First-principles data

## the reaction RhCl(PF3)2* → RhCl(PF3)* + PF3* on Rh(111) precovered with 10.2 O per nm², 1.57 nm² cell
optB88-vdW//rev-vdW-DF2 results
remark: the same calculation in rev-vdW-DF2 missed its lab check on clean surfaces' barriers; the barrier may be too high, as the path starts above the reactants' lowest state
energy barrier for the surface reaction from the adsorbed initial state: 1.18 eV
saddle-point energy with respect to the gaseous reactant: -1.24 eV
E$_{TS}$(covered) − E$_{TS}$(clean), both relative to the gas phase: 2.03 eV

## the reaction AlH(CH3)2* → AlH(CH3)* + CH3* on Al/Ni-terminated NiAl(110) precovered with 22.4 Ni per nm², 0.94 nm² cell
RPBE//rev-vdW-DF2 results
remark: the surface itself rearranges; the program warned about an electronic state; the layer rearranges into a higher form than its reference, and a lower one may exist; an adsorbed state may be short-lived; it may split as it lands
energy barrier for the surface reaction from the adsorbed initial state: 0.87 eV

## the reaction NO* → N* + O* on Ir(100)
rev-vdW-DF2 results
remark: this method missed its lab check
energy barrier for the surface reaction from the adsorbed initial state: 0.26 eV

## reaction Ru(CH3C(CH)CHC(CH2)CH3)* → Ru* + CH3C(CH)CHC(CH2)CH3* on Ru(10-15) precovered with 13.3 O per nm², A = 1.35 nm²
RPBE//rev-vdW-DF2 results
remark: the layer rearranges into a higher form than its reference, and a lower one may exist; the search may have missed a lower arrangement of the layer
energy barrier for the surface reaction from the adsorbed initial state: 5.65 eV
E$_a$,rev (from separately adsorbed products): 3.71 eV

## the reaction MoOCl3* → MoOCl2* + Cl* on Mo(110) precovered with 3.6 C2H5 per nm², 1.12 nm² cell
optB88-vdW//rev-vdW-DF2 results
remark: the same calculation in rev-vdW-DF2 missed its lab check on clean surfaces' barriers; it may split as it lands; the layer rearranges into a higher form than its reference, and a lower one may exist; further bonds break past the saddle
energy barrier for the surface reaction from the adsorbed initial state: 0.14 eV